Computed values

compound, symmetry, case, functional, remark, result
cubic ruthenium monosilicide (RuSi), Pm-3m, "Os-for-Ru substitution (Os_Ru), chemical-potential range limited by precipitation of the pure elements or by vacancies forming spontaneously, without other compounds as competing phases", PBEsol on r2SCAN geometries, not checked against measurements, "defect formation energy of dissolved Os, Ru-rich chemical potentials, bulk Os reference 0.11 eV; defect formation energy of dissolved Os, Si-rich chemical potentials, bulk Os reference -0.81 eV"
amorphous SiO_x network with stoichiometry x = 1.5 (represented by Si44O66), -, "one triplet O2 molecule, lowest-energy interstitial site of one cell, centre 2.99 Å from the nearest pristine host atom, shortest nonbonded contact O···O 2.93 Å", PBE0-D3(BJ) on r2SCAN+rVV10 geometries, not checked against measurements; the glass is a bond-switching model; the search can miss sites where the gas takes an electron or reacts, E(host + dissolved gas) − E(host) − E(free gas) -0.22 eV
orthorhombic titanium disilicide (TiSi2), Fddd, "Bi-for-Si substitution (Bi_Si), chemical-potential range limited by precipitation of the pure elements or by vacancies forming spontaneously, without other compounds as competing phases", r2SCAN meta-GGA, not checked against measurements, "defect formation energy of dissolved Bi, Ti-rich chemical potentials, bulk Bi reference 1.65 eV; defect formation energy of dissolved Bi, Si-rich chemical potentials, bulk Bi reference 2.44 eV"
Ni3Si, Pm-3m, "Re on Ni's site, rich limits set by the pure elements or spontaneous vacancies, ignoring other compounds", optB86b-vdW on r2SCAN geometries, not checked against measurements, "defect formation energy of dissolved Re, Ni-rich chemical potentials, bulk Re reference 1.62 eV; defect formation energy of dissolved Re, Si-rich chemical potentials, bulk Re reference 1.02 eV"
interstitial Ta in amorphous Si2N2O, -, "charge state 0, ground-state site in each structural model, averaged over models", HSE06 on r2SCAN geometries, not checked against measurements; a learned potential made the glass; the guest binds to a flaw of the glass in some cells, solution energy relative to an isolated Ta atom -5.54 eV
Ti2N, P42/mnm, interstitial Cd, RPBE on r2SCAN geometries, not checked against measurements, heat of solution of Cd from bulk cadmium 6.30 eV
GeSe2 with an amorphous structure, -, "one Xe atom, lowest-energy solute site in one amorphous cell, centred 1.84 Å from the nearest atom of the solute-free host, minimum solute–host separation r(Xe–Se) = 3.60 Å", rev-vdW-DF2 on r2SCAN+rVV10 geometries, not checked against measurements; a learned potential made the glass; counted from a lower form of the glass, E(host + dissolved gas) − E(host) − E(free gas) -0.17 eV
interstitial Ta in amorphous Si3N4, -, "defect charge +2, EF at mid-gap, mean over cells (lowest-energy site in each)", HSE06 on r2SCAN geometries, not checked against measurements; a learned potential made the glass; the guest binds to a flaw of the glass in some cells, solution energy relative to an isolated Ta atom -5.89 eV
orthorhombic dinickel silicide (Ni2Si), Pnma, Os-for-Si substitution (Os_Si), PBEsol on r2SCAN geometries, not checked against measurements, solution energy of Os relative to bulk Os and bulk Si 3.72 eV
hexagonal palladium silicide (Pd2Si), P-62m, Ti interstitial defect (Ti_i), PBEsol on r2SCAN geometries, not checked against measurements, heat of solution of Ti from bulk titanium 0.22 eV
cubic purple plague (AuAl2), Fm-3m, Rh-for-Au substitution (Rh_Au), optB86b-vdW on r2SCAN geometries, not checked against measurements, solution energy of Rh relative to bulk Rh and bulk Au -0.94 eV
hexagonal hafnium diboride (HfB2), P6/mmm, Be interstitial defect (Be_i), optB86b-vdW on r2SCAN geometries, not checked against measurements; may not be converged with the cell's size; it pushes an atom of B off its site, heat of solution of Be from bulk beryllium 6.22 eV
trigonal divanadium nitride (V2N), P-31m, Ag interstitial defect (Ag_i), RPBE on r2SCAN geometries, not checked against measurements, heat of solution of Ag from bulk silver 6.72 eV
tetragonal AlTiN2, I41/amd, "Ar interstitial defect (Ar_i), most stable site, Ar takes a site of N and pushes that atom out, Ar next to 3 Al and 5 N and 3 Ti, host N displaced off the lattice sites, Ar taken from Ar gas", r2SCAN meta-GGA, "not checked against measurements; the small cell strains the interstitial, raising its energy", energy of solution ΔE_sol (ZPE not included) 14.26 eV; ZPE-corrected solution energy 14.31 eV
IrO2, P42/mnm, "interstitial P, most stable site, P next to 3 O, host Ir displaced off the lattice sites, P taken from PH3 with release of H2", r2SCAN meta-GGA, not checked against measurements, energy of solution ΔE_sol (ZPE not included) 1.70 eV; ZPE-corrected solution energy 1.58 eV
hexagonal rhenium (Re), P63/mmc, substitutional Bi (Bi_Re), optB86b-vdW on r2SCAN geometries, not checked against measurements, heat of solution of Bi from bulk bismuth 3.15 eV
NbN, P-6m2, "Zn on Nb's site, rich limits set by the pure elements or spontaneous vacancies, ignoring other compounds", r2SCAN meta-GGA, not checked against measurements, "defect formation energy of dissolved Zn, Nb-rich chemical potentials, bulk Zn reference 4.18 eV; defect formation energy of dissolved Zn, N-rich chemical potentials, bulk Zn reference 1.52 eV"
ScAl, Pm-3m, Pd on Al's site, PBEsol on r2SCAN geometries, not checked against measurements, solution energy of Pd relative to bulk Pd and bulk Al -0.58 eV
an extra W atom in borosilicate glass with four B to 15 Si, -, "charge +1, Fermi level at mid-gap, mean over cells' lowest sites", DD-PBE0 on r2SCAN geometries, not checked against measurements; the glass is a bond-switching model, solution energy relative to an isolated W atom -1.43 eV
RuTi, Pm-3m, "K on Ti's site, rich limits set by the pure elements or spontaneous vacancies, ignoring other compounds", optB86b-vdW on r2SCAN geometries, not checked against measurements; may not be converged with the cell's size, "defect formation energy of dissolved K, Ru-rich chemical potentials, bulk K reference 4.76 eV; defect formation energy of dissolved K, Ti-rich chemical potentials, bulk K reference 6.29 eV"
an extra Ir atom in amorphous SiOₓ with x = 1.5, -, "charge +3, Fermi level at mid-gap, mean over cells' lowest sites", r2SCAN meta-GGA, not checked against measurements; the glass is a bond-switching model, heat of solution relative to bulk Ir 6.83 eV; solution energy relative to an isolated Ir atom -0.27 eV
Ta4N3, I4/mmm, "Fe on Ta's site, vacancy-ordered rock-salt structure, the lowest of the inequivalent sites", RPBE on r2SCAN geometries, not checked against measurements, solution energy of Fe relative to bulk Fe and bulk Ta 1.34 eV
hexagonal pentatitanium trisilicide (Ti5Si3), P63/mcm, "Zr-for-Ti substitution (Zr_Ti), most favorable crystallographically distinct site, rich conditions limited only by the pure elements or spontaneous vacancies, no other intermetallics or compounds included", optB86b-vdW on r2SCAN geometries, not checked against measurements, "defect formation energy of dissolved Zr, Ti-rich chemical potentials, bulk Zr reference -0.12 eV; defect formation energy of dissolved Zr, Si-rich chemical potentials, bulk Zr reference -1.36 eV"
NiSi2, Fm-3m, Sn on Si's site, r2SCAN meta-GGA, not checked against measurements, solution energy of Sn relative to bulk Sn and bulk Si 1.30 eV
TaN, P-62m, "Br trapped at a vacancy of Ta, the lowest of the inequivalent Ta sites, Br next to 6 N and 1 Ta, including the vacancy's formation, Br taken from Br2 gas, removed Ta referred to the pure element", PBEsol on rescaled r2SCAN geometries, not checked against measurements, energy of solution ΔE_sol (ZPE not included) 6.65 eV; ΔE_sol (with r2SCAN ZPE correction) 6.67 eV
cubic zirconium nitride (ZrN), Fm-3m, "Rh-for-Zr substitution (Rh_Zr), chemical-potential range limited by precipitation of the pure elements or by vacancies forming spontaneously, without other compounds as competing phases", r2SCAN meta-GGA, not checked against measurements, "defect formation energy of dissolved Rh, Zr-rich chemical potentials, bulk Rh reference 3.83 eV; defect formation energy of dissolved Rh, N-rich chemical potentials, bulk Rh reference 1.62 eV"
Ti2AlN, P63/mmc, interstitial Be, RPBE on r2SCAN geometries, not checked against measurements, heat of solution of Be from bulk beryllium 1.09 eV
interstitial Ir in amorphous Al2SiO5, -, "defect charge +3, EF at mid-gap, mean over cells (lowest-energy site in each)", r2SCAN meta-GGA, not checked against measurements; a learned potential made the glass, heat of solution relative to bulk Ir 6.99 eV; solution energy relative to an isolated Ir atom -0.12 eV
Mo2C, Pbcn, Os on C's site, RPBE on r2SCAN geometries, not checked against measurements, dissolution energy of Os with bulk Os and diamond as reference states 5.52 eV
HfC, Fm-3m, "Cd on C's site, rich limits set by the pure elements or spontaneous vacancies, ignoring other compounds", RPBE on r2SCAN geometries, not checked against measurements, "defect formation energy of dissolved Cd, Hf-rich chemical potentials, bulk Cd reference 4.78 eV; defect formation energy of dissolved Cd, C-rich chemical potentials, bulk Cd reference 5.90 eV"
cubic hafnium nitride (HfN), Fm-3m, "Bi-for-Hf substitution (Bi_Hf), chemical-potential range limited by precipitation of the pure elements or by vacancies forming spontaneously, without other compounds as competing phases", PBEsol on r2SCAN geometries, not checked against measurements, "defect formation energy of dissolved Bi, Hf-rich chemical potentials, bulk Bi reference 7.36 eV; defect formation energy of dissolved Bi, N-rich chemical potentials, bulk Bi reference 5.46 eV"
tetragonal Ta4N5, I4/m, "C interstitial defect (C_i), most stable site, C next to 1 N, host N displaced off the lattice sites, C taken from diamond", r2SCAN+rVV10 on rescaled r2SCAN geometries, not checked against measurements, energy of solution ΔE_sol (ZPE not included) 3.01 eV